{"compound": "wurtzite GaN", "space_group": "P63mc", "system": "Co on Ga's site, charge 0, spin 2, about Cs symmetry, nucleus: Co with 4 N at 1.94 to 1.96 Å, part of the defect and with the most spin", "method": "HSE06", "remark": "not checked against measurements", "cobalt-59 electric quadrupole coupling constant eQV_zz/h [MHz]": 209, "electric field gradient asymmetry parameter": 0.03}
{"compound": "diamond cubic elemental silicon", "system": "substitutional Co (Co_Si), charge 0, spin 1/2, about C3v symmetry, nucleus: Co with 4 Si at 2.31 to 2.33 Å, part of the defect and with the most spin", "method": "DD-PBE0 on HSE06 geometries", "remark": "not checked against measurements; not fully relaxed; may be spin-contaminated", "cobalt-59 electric quadrupole coupling constant eQV_zz/h [MHz]": -66.2}